{"compound": "wurtzite beryllia", "system": "H_i-V_O, charge +1, atom: O with 4 Be at 1.58 to 1.68 Å, 2.7 Å from the defect", "method": "r²SCAN ΔSCF", "remark": "such values missed their lab check; the H fills the vacancy", "ΔEB(O 1s) relative to the perfect crystal [eV]": 0.80, "O 1s initial-state CLS vs. defect-free bulk [eV]": 0.83, "final-state term of the O 1s CLS (referenced to the defect-free bulk) [eV]": -0.03}
{"compound": "H/Ru(0001) (1 ML, fcc hollow)", "system": "C atom (bonded to 3 H and N; one of 3 alike) of intact adsorbed AlH3(NMe3), surface concentration Γ = 0.99 nm⁻²", "method": "r²SCAN ΔSCF on r²SCAN+rVV10 geometries", "remark": "its lab check passed, but had no case like this; the hole is probably overscreened in this small cell; a charge-transfer final state, so the main line may lie higher", "C 1s core-level binding energy relative to EF (calibrated against one experimental peak) [eV]": 287.08}
{"compound": "β-trisilicon tetranitride", "space_group": "P63/m", "system": "Ag_Si, charge 0, spin 3/2, about Cs symmetry, nucleus: Si with 4 N at 1.72 to 1.73 Å, 1.73 Å from the atom with the most spin, the lower in axial coupling's size of 2 such", "method": "PBEsol on HSE06 geometries", "remark": "the isotropic part lacks core polarization", "A_iso(²⁹Si) [MHz]": 4.51, "A_dip(²⁹Si) (A∥ = A_iso + 2A_dip) [MHz]": -0.41}
{"compound": "Si at the coincidence interface of Cu(001) with TiN(001)", "system": "one solute atom per 0.83 nm², matched at 13:9 surface cells, rotated by 33.7°, TiN strained by 1.5% and 1.5%", "method": "GGA-PBEsol", "remark": "the same calculation in r2SCAN missed its lab check; an idealized interface, with no sites tried inside the TiN", "Rice-Wang embrittlement energy per solute atom, signed negative for embrittlers and positive for cohesion enhancers, solute ending up on the Cu fracture surface [eV]": -0.06}
{"compound": "splitting of In(OH)2(H2O)-OIn(OH)2(H2O) (model cluster for In2O3) at its In–O bond by the HF2⁻ anion together with the NH4⁺ cation in aqueous medium", "system": "explicit solvation by 3 extra waters, 1 molar etchant in preassociated form, bond from metal to entering group formed first", "method": "ωB97M-V/SMD//B3LYP-D4", "remark": "this method missed its lab check; includes the metal's uptake of water; the metal may hold too few waters; forms with a further bridge, which can be much lower, were left out", "ΔGRC relative to isolated reactants (T = 25 °C) [kJ mol⁻¹]": -74.8, "Gibbs free energy at 25 °C of intermediate Int1 (after the metal binds a new ligand other than water, before bond cleavage) referenced to the infinitely separated reactants [kJ mol⁻¹]": -90.6, "Gibbs free energy of TS2 (In–F bond formation) relative to the separated reactants at 25 °C [kJ mol⁻¹]": -61.9, "Gibbs free energy of the second intermediate (bond intact, new non-water ligand on the metal) relative to the separated reactants at 25 °C [kJ mol⁻¹]": -93.2, "free energy at 25 °C of the third activated complex (cleavage of the In-O bond) with the separated reactants taken as zero [kJ mol⁻¹]": -55.5}
{"compound": "tetragonal barium titanium oxide", "space_group": "P4mm", "system": "Cd_Ti", "method": "HSE", "remark": "the perfect host is probably unstable at 0 K; the host's gap is unsure", "charge-state transition level (2-/0) referenced to the VBM [eV]": 0.55, "charge-state transition level (2-/0) under the CBM [eV]": 2.79}
{"compound": "HfO2(-111) (monoclinic, hydroxylated, 2.3 terminal OH nm⁻² + 2.3 bridging OH nm⁻²)", "system": "C atom (in C10H24N3W; bonded to 3 H and C; 2.3 Å above the adsorbate-free surface's top heavy atom; one of 3 alike) of the adsorbed product of the step O-H* + W(NtBu)2(NMe2)2 → O-W(NtBu)2(NMe2)* + HNMe2, surface concentration Γ = 0.76 nm⁻²", "method": "PBEsol ΔSCF on r²SCAN+rVV10 geometries", "remark": "not checked against measurements; the product may have lower forms", "core-level C 1s binding-energy shift (relative to C bonded to 3 H and C in gaseous W(NtBu)2(NMe2)2) [eV]": -0.58}
{"compound": "rutile germanium oxide", "space_group": "P42/mnm", "system": "F_O-As_Ge, charge +1, spin 1/2, about Cs symmetry, nucleus: F with 2 Ge at 1.92 to 1.98 Å, part of the defect, 2.25 Å from the atom with the most spin", "method": "HSE", "remark": "this charge is never the stable one; in a test radical the isotropic part was over 25% off the all-electron value", "smallest-magnitude principal value of the ¹⁹F hyperfine tensor [MHz]": 420, "principal value of A(¹⁹F) with the second-largest magnitude [MHz]": 423, "largest-magnitude principal value of the ¹⁹F hyperfine tensor [MHz]": 703, "core-polarization contribution to the isotropic ¹⁹F hyperfine constant [MHz]": -56.1}
{"compound": "gas-phase oxygen transfer Cu(acac) + N2O → CuO(acac) + N2", "system": "acac: acetylacetonate", "method": "PW6B95-D3(BJ)//ωB97X-D3(BJ)", "remark": "the same calculation in ωB97M-V missed its lab check on activation energies; a far lower saddle may exist", "H(TS) − H(separated reactants) at 298 K for triplet step 1 of 2 [kJ mol⁻¹]": 118.4}
{"compound": "a C dangling bond (backed by three C) near the interface of SiO2 on diamond(111)", "system": "0.7 Å into the diamond from interface 2, total charge 0, reaction: C• + H2 → C-H + H", "method": "r²SCAN", "remark": "one path at one site in one model; not checked against measurements", "forward barrier height [eV]": 0.46, "activation energy of the reverse reaction [eV]": 0.42, "total-energy change from initial to final state [eV]": 0.03}
{"compound": "non-crystalline In-Ga oxide of metal composition In:Ga = 2:1", "system": "In atom (neighbours O at 2.08, 2.10, 2.20 and 2.25 Å; H at 1.79 Å; nearest metal In at 3.17 Å; 1.79 Å from the defect) at interstitial H (charge -1; as H on metal; nearest metals In at 1.8 Å, In at 2.3 Å, Ga at 2.5 Å, In at 3.2 Å and Ga at 3.5 Å)", "method": "HSE06 on r²SCAN geometries", "remark": "such values missed their lab check, which had only other elements; a learned potential made the glass; usually not the lowest form at this charge", "quadrupole coupling constant C_Q of ¹¹⁵In [MHz]": 236, "quadrupole asymmetry parameter η": 0.61}
{"compound": "OsAl", "space_group": "Pm-3m", "system": "Si diffusing by the vacancy mechanism, on the Al sublattice, in a pair with one Al vacancy", "method": "RPBE on r²SCAN geometries", "remark": "not checked against measurements; in the lowest pair an atom of Os has filled the Al vacancy and left its own site empty", "solute–vacancy binding energy (positive = attractive) [eV]": 0.00}
{"compound": "short-circuited TiN(111)/Pca2_1-Hf0.5Zr0.5O2(001)/TiN(111) heterostructure with each electrode terminated by its N plane", "system": "8 cation planes thick, ordered alloy, rock-salt TiN strained to fit the film, abrupt single-domain model, polarization counted from cubic fluorite, with 1 O added for each outermost cation at its top interface, polarized away from the top interface, planes counted from the interface that the polarization points away from", "method": "r²SCAN+rVV10", "remark": "not checked against measurements; an electrode reconstructed", "average atoms-in-molecules (AIM) charge per cation in cation layer 1 [e]": 2.66, "average atoms-in-molecules (AIM) charge per cation in cation layer 2 [e]": 2.67, "average atoms-in-molecules (AIM) charge per cation in cation layer 3 [e]": 2.67, "average atoms-in-molecules (AIM) charge per cation in cation layer 4 [e]": 2.67, "average atoms-in-molecules (AIM) charge per cation in cation layer 5 [e]": 2.67, "average atoms-in-molecules (AIM) charge per cation in cation layer 6 [e]": 2.68}
{"compound": "bare Rh(111)", "system": "band of the antisymmetric Rh-N stretch of N bonded to two C and two Rh (mixed with the skeletal bend at N bonded to two C and two Rh; one mode per cell) at the reacting site before the step NMe2* + H* → HNMe2 (earlier: HNMe2 dissociates at a bond to H), 1.0 nm² cell", "method": "rev-vdW-DF2", "remark": "not checked against measurements", "IR band intensity per simulation cell (electric field along the surface normal) [km/mol]": 0.0}
{"compound": "H adatom on I-precovered, Si-terminated Mo3Si(110) (5.9 I/nm²)", "system": "slab cell with a surface area of 1.35 nm²", "method": "RPBE//rev-vdW-DF2", "remark": "the same calculation in rev-vdW-DF2 missed its lab check on clean surfaces", "E_f [reference species: H2(g)] [eV]": 0.12, "shift in adsorption energy vs. the clean surface (positive if weaker) [eV]": 0.06}
{"compound": "oxidative attack of H2O2 on the Si–Si bond of SiH(SiH3)2–SiH3 (a cluster representing silicon) in water", "system": "1 M etchant, +6 explicit H2O, multi-step oxidation", "method": "LC-ωPBE-D3(BJ)/SMD//B3LYP-D4", "remark": "this method missed its lab check", "effective activation Gibbs energy at 25 °C (maximum rise above the lowest preceding minimum, reactants included) [kJ mol⁻¹]": 144.3, "lg(k/s⁻¹) per bond from Eyring theory at 25 °C and c(etchant) = 1 mol/L": -12.5}